Calculated properties

compound & system & theory & remark & result \\
\hline
theta-aluminium oxide & vacancy-fluorine pair (V_{O}–F_{O}), most stable geometry for each charge state & DD-r²SCAN & not checked against measurements & lowest eigenvalue of the elastic dipole tensor in charge state -1, with the Fermi level at the VBM (positive for lattice expansion) -4.6 eV; middle principal elastic dipole moment at charge -1, Fermi level at VBM (sign convention: positive expands the crystal) 2.0 eV; maximum principal elastic dipole, charge -1, EF − E_VBM = 0 (positive for expansion) 13.4 eV \\
the reaction CH3C(O)NCH* + O* → CH3C(O)NC* + OH* on Cu(111) & - & rev-vdW-DF2 & - & breaking C-H bond distance at the TS 1.36 Å; dTS(H-O), forming bond 1.25 Å; rigid-slab imaginary frequency at the first-order saddle point, given as a positive number 1395 cm-1; net QTAIM charge on the adsorbate in the transition state -1.06 e; ZPE(TS) − ZPE(reactant state) -0.15 eV \\
B3-type ZnO with cation-site occupancies of 4.17% Li and 4.17% In & zero pressure, one Zn44Li2In2O48 SQS & HSE06 on r²SCAN+rVV10 geometries & this method missed its lab check & calculated E_gap (counting any defect levels) 2.1 eV \\
pair of neutral Be and Sr atoms in vacuum & lowest state found, V(r)/(Z_1Z_2e²/4πε_0r) & scalar-relativistic r²SCAN & not checked against measurements & screening function φ(2.4 Å) 0.000558; screening function φ(2.6 Å) 0.000160; screening function φ(2.8 Å) 4.76e-06; screening function φ(3 Å) -0.000280 \\
ZnMe2 adsorbed on bare Si(100), with buckled dimers (p(2×2)) & coverage 0.85 per nm², reacted: split into ZnCH3 (on Si) and CH3 (on Si), 1 Zn-C bond opened & r²SCAN+rVV10 & this method missed its lab check & energy of reactive adsorption from the gas phase, negative for exothermic adsorption -2.85 eV \\
2H-tungsten(IV) sulfide & bismuth dopant on a tungsten site (Bi_{W}) & G₀W₀@r²SCAN + r²SCAN+rVV10 relaxation energies & not converged with the cell's size; spin-orbit coupling matters here, and is left out; a charge may not be stable; a lower state may be missing; not checked against measurements & ε(2-/-) − Ev 1.28 eV \\
hydroxylated monoclinic HfO2(-111), with 2.3 terminal OH and 2.3 bridging OH per nm² & surface Hf atom (bonded to 6 O, and to N of the adsorbate; 1.8 Å below the adsorbate-free surface's top heavy atom; one of 2 alike) beside the adsorbed product of the step O-H* + Hf(NEtMe)4 → O-Hf(NEtMe)3* + HNEtMe, coverage 0.76 per nm² & PBEsol ΔSCF on r²SCAN+rVV10 geometries & its lab check passed, but had no case like this; the product may have lower forms; less sure for a transition metal in a compound & Hf 4f7/2 chemical shift referenced to the substrate's own Hf 4f7/2 line -0.06 eV \\
polar orthorhombic ZrO2 (space group 29) with a cation-site Ge fraction of 6.25% & (001) layer strained biaxially by -3%, random alloy modelled by a single Zr30Ge2O64 SQS, no domain walls, long axis as 1 and polarization direction as 3, fluorite taken as the nonpolar reference & r2SCAN meta-GGA & not checked against measurements & elastic modulus C44 87 GPa; elastic modulus C55 87 GPa; elastic modulus C66 136 GPa \\
isolated Mo(ads) at step B (triangular microfacet) of Ir(111) & - & r²SCAN+rVV10 & the program warned about an electronic state & first-neighbor distance to Ir at the foot of the step 2.49 Å; q_Bader at the step foot 0.93 e; absolute value of the Hirshfeld magnetic moment at the step's foot 0.00 Bohr magnetons \\
a single Ru adatom on Mo(110) with Co in a quarter of its top layer & - & transition-state theory on PBEsol & not checked against measurements; the added element's arrangement is assumed & k_hop per path along the easiest direction (T = 25 °C) 0.0017 s⁻¹; k_hop per path along the easiest direction (T = 100 °C) 1.8 s⁻¹; k_hop per path along the easiest direction (T = 250 °C) 5400 s⁻¹; k_hop per path along the easiest direction (T = 400 °C) 450000 s⁻¹ \\
β-Si3N4(0001) with 6.0 F and 6.0 NH per nm², after adsorbing 0.7 HF per nm² & removal of one surface atom as NH3(g), 1.50 nm² cell & rev-vdW-DF2//r²SCAN+rVV10 & not checked against measurements; an upper bound & energy cost of removal at the easiest site found, with any ligands abstracted from the surface 6.41 eV \\
gas-phase reaction CHF2CHF⁻ (weakly bound complex) → CHF2⁻ + CHF & parent molecule: 1,2,2-trifluoroethyl radical & ωB97M-V//ωB97X-D3(BJ) & not checked against measurements & dissociation energy at 0 K 4.83 eV \\